formula; theory; Ru-C distance in the transition state (breaking bond) [Å]; magnitude of the transition state's imaginary frequency (rigid slab) [cm-1]; net Bader charge on the adsorbate in the transition state [e]; zero-point correction to the forward barrier [eV]
reaction Ru(CH2)Cp(CO)2* → RuCp(CO)2* + CH2* on Ru(0001); rev-vdW-DF2; 2.50; 160; -1.21; -0.03